YAuO2 (P63/mmc), biaxially strained by +1% in the (0001) plane by PBEsol => εs 12
Ag3Rh3Cu6Al4 (Cm) by PBEsol => crystallographic density Dx 8.646 g/cm^3, ⟨dNN⟩ 2.489 Å, cell parameter a 10.29 Å, b 8.131 Å, lattice parameter c 7.192 Å, conventional unit-cell parameter β 134.3 degrees
V5Ru4Ir (P4/mmm) by PBEsol => density of states within about 0.2 eV of the Fermi energy 1.381 states/eV per atom
VCoFe6Pt2Ni6 (Cm) by PET-OMat-S (machine-learned potential) => ΔEf -0.1 eV per atom
HfSn2 (Cmcm) by SevenNet-0 (machine-learned potential) => atomic volume 23 Å^3/atom
BiVCl6 (R-3), +1% uniaxial strain along [0001] by PBEsol => calculated VBM–CBM gap 0.0 eV
W4Ru2CoCu (Amm2), ε_[001] = -2%, uniaxial by MACE-MPA-0 (machine-learned potential) => atomic volume 14 Å^3/atom
Cr3As2O8 (P-1), lattice parameters set to Cu3As2O8 values by PBEsol (remark: doubtful: two programs disagree under PBEsol) => largest on-site spin moment 3.122 μB